DFT results

Formula	Case	Functional	Remark	Equilibrium charge state (EF at the VBM of bixbyite-phase In2O3) [e]	Thermodynamically stable charge state q at EF = Ec of bixbyite In2O3 [e]
an In vacancy with added 2 H near the interface of amorphous Al2O3 on bixbyite In2O3(001)	3.7 Å into the bixbyite In2O3 from interface 1	TASK	one site in one model; shallow levels aren't counted	2	-1